{"compound": "Si2GeC2", "space_group": "Cm, #8", "method": "PET-OMat-S (machine-learned potential)", "VRH shear modulus G [GPa]": 119.7, "Hill Young's modulus EH [GPa]": 285.8, "largest normal-mode wavenumber at the simulation cell's Brillouin-zone center [cm⁻¹]": 790.3, "mixing enthalpy with respect to Imm2 Ge3C2 and Imm2 Si3C2 [meV atom⁻¹]": -28.79, "Poisson's ratio (Voigt–Reuss–Hill average)": 0.194, "empirical-model Hv [GPa]": 18.07}
{"compound": "PdAuNiSn2", "space_group": "P3m1, #156", "method": "PET-OMat-S (machine-learned potential)", "VRH shear modulus G [GPa]": 16.54, "Hill Young's modulus EH [GPa]": 47.07, "C11 [GPa]": 123.3, "C12 [GPa]": 96.93, "C13 [GPa]": 77.17, "C33 [GPa]": 166.1}